Calculated properties

Q: What does r2SCAN+rVV10 give for the reaction Al* + 3 F* + 2 CH3OH(g) → Al vacancy + AlF(OCH3)2(g) + 2 HF(g) at a top Al atom (originally bonded to 2 O and 2 F) on amorphous Al2O3 with 7.2 F/nm² (in-plane supercell area: 1.11 nm2) (remark: this method missed its lab check on which materials etch; one patch of a glass that a learned potential made; the surface is metastable, as it has a lower form)?
A: The overall reaction energy per atom removed is 4.33 eV.

Task: estimate the rev-vdW-DF2 result for the band of the bend of OH bonded to Hf and Si (one mode per cell) at the reacting site before the step O-H* + O-HfCl3* → (O)2HfCl2* + HCl (earlier: HfCl4 binds at O-H and loses Cl as HCl) on amorphous SiO2 with a surface OH density of 4.1 nm⁻² (slab model with a cell area of 1.5 nm²) (remark: such values missed their lab check in r2SCAN+rVV10; one small patch, and a learned potential made the glass).
Answer: harmonic wavenumber 1188 cm-1

Task: estimate the B3LYP-D4/C-PCM result for the second transition state in the aqueous oxidation of the Si-H bond of SiF3-H by H2O2 (3 further explicit waters, etchant at 1 mol/L, multistep oxidation; at this point: H-O forms, Si-H breaks, O-O breaks and H transfer).
Answer: Si-H distance (bond to the leaving group) 1.556 Å and magnitude of the imaginary frequency 600 cm-1

Task: estimate the r2SCAN+rVV10 result for a free-standing (001) film of 4 cation layers cut from polar orthorhombic (Pca21) HfO2 (polar axis c, in-plane lattice relaxed, with areas as cut, bare, faces named by its polarization as cut) (remark: not checked against measurements; the film left that phase as it relaxed, and what it became depends on the search).
Answer: mean bond length in cation layer 1 (counted from the polarization's positive face) 2.047 Å, mean bond length in cation layer 2 (counted from the polarization's positive face) 2.095 Å, mean bond length in cation layer 3 (counted from the polarization's positive face) 2.095 Å and mean bond length in cation layer 4 (counted from the polarization's positive face) 2.047 Å

Task: estimate the ωB97M-V/C-PCM//B3LYP-D4 with no outer waters and a literature proton hydration energy result for [Co(C2H4NO2)(H2O)4]⁺(aq) = [Co(C2H4NO2)(OH)(H2O)3](aq) + H⁺(aq) (ligand, in any protonation state: glycinate) (remark: the same calculation in ωB97M-V/SMD missed its lab check).
Answer: pKa at 25 °C 10.5

Task: estimate the r2SCAN-D4//PBE0-D3(BJ) result for the gas-phase reaction SiCl3OCH(CH2N(CH3)2)(CH3) → SiCl3OC(CH2)(CH3) + HN(CH3)2 (remark: not checked against measurements).
Answer: reaction enthalpy at 298 K 77.7 kJ/mol

Q: What does PBEsol at r2SCAN's lattice give for Al on Si's site next to C on Si's site in 4H-SiC in P63mc (4H polytype, charge -1, C1 symmetry, local vibrational mode: the 2nd highest of 3, in a phonon gap) (remark: its lab check passed, but had no case like this)?
A: The harmonic wavenumber is 702 cm-1.

Q: What does rev-vdW-DF2 give for the surface reaction TiNI3_ads → TiNI2_ads + I_ads on TiN(100), N/Ti termination (remark: this method puts whole depositions too far uphill)?
A: The reaction energy (each species adsorbed separately) is 0.10 eV.

Q: What does one-shot HSE06 on r2SCAN+rVV10 orbitals and geometries give for a slab model of the monoclinic ZrO2 (100) surface (P21/c, free-standing, 7 cation layers) (before adsorption) (remark: not checked against measurements; the k-mesh can miss a band edge)?
A: The ionisation energy (face with the higher vacuum level) is 8.22 eV, the ionisation energy (face with the lower vacuum level) is 7.94 eV, the electron affinity (face with the higher vacuum level) is 3.13 eV, the electron affinity (face with the lower vacuum level) is 2.85 eV and the theoretical band gap (counting any surface states) is 5.09 eV.

Task: estimate the rev-vdW-DF2 result for the band of the antisymmetric O-H stretch of hydrogen-bonded OH2 bonded to Zn (4 modes per cell) on hydroxylated wurtzite ZnO(10-10), with 3.0 terminal OH, 3.0 bridging OH and 3.0 H2O per nm² (1.3 nm² cell) (remark: such values missed their lab check in r2SCAN+rVV10).
Answer: harmonic wavenumber (intensity-weighted mean) 2795 cm-1

Q: What does r2SCAN meta-GGA give for Mg at the (10-12)[1-210] symmetric tilt grain boundary in hcp Ru (substituting for Ru, 1.46 solute atoms per nm²)?
A: The shortest Mg-Ru distance is 2.63 Å, the Bader charge of the Mg solute is 1.60 e and the expansion normal to the boundary, relative to the clean one is 0.04 Å.

Q: What does r2SCAN with a full core hole give for an O atom (neighbours In at 2.14 Å (which has 5 O), In at 2.19 Å (6 O), In at 2.23 Å (6 O), In at 2.26 Å (6 O); 2.36 Å from the defect) at an O vacancy (charge +2; the missing O was bonded to 2 In and 1 Ga; nearest metals In at 2.1 Å, Ga at 2.5 Å, In at 2.6 Å, In at 3.2 Å and In at 3.3 Å) in amorphous ternary oxide containing indium and gallium in a mole ratio of 1 to 1 (1 eV line broadening, absolute energy scale set by the measured peak of ZnO) (remark: not checked against measurements; a learned potential made the glass; includes a lasting rearrangement of the glass)?
A: The peak cross-section of the O K-edge absorption (1st of 3 peaks) is 1.43 Mb, the peak cross-section of the O K-edge absorption (2nd of 3 peaks) is 0.70 Mb and the peak cross-section of the O K-edge absorption (3rd of 3 peaks) is 0.60 Mb.

Q: What does RPBE give for a single Cu adatom on Cu(100) with 1/4 ML of adsorbed S (remark: the same calculation in r2SCAN+rVV10 missed its lab check on metal adatoms; the added element's arrangement is assumed)?
A: The adsorption energy from the free atom (negative if bound) is -2.464 eV.

Q: What does DFT (PBEsol) give for Hf0.25Zr0.75O2, polar orthorhombic phase (Pca21) (σ = 0, single SQS configuration, Zr24Hf8O64)?
A: The theoretical band gap is 3.95 eV.

Q: What does r2SCAN ΔSCF on HSE06 geometries give for an O atom (bonded to 3 Ga at 1.81 to 1.94 Å; 1.7 Å into the β-Ga2O3 from the interface) in a stack of amorphous-SiO2/β-Ga2O3(-201) stack (remark: atoms' shifts narrowly missed their lab check; one small model of the interface)?
A: The core-level O 1s binding-energy shift (relative to the mean line inside the β-Ga2O3) is -0.30 eV.

Q: What does HSE06 hybrid DFT give for a Si dangling bond back-bonded to three Si atoms near the interface of a Si(001)/SiO2/Al-doped HfO2 stack (depth 0.7 Å in the Si, lower (001) face against SiO2, interface 4) (remark: one site in one model; this method failed its lab check)?
A: The transition level above valence band of Si (0/-1) is 0.97 eV, the transition level below conduction band of Si (0/-1) is 0.16 eV, the transition level above valence band of amorphous HfO2 (0/-1) is 4.53 eV, the transition level below conduction band of amorphous HfO2 (0/-1) is 1.02 eV, the transition level above valence band of amorphous SiO2 (0/-1) is 4.78 eV and the transition level below conduction band of amorphous SiO2 (0/-1) is 2.69 eV.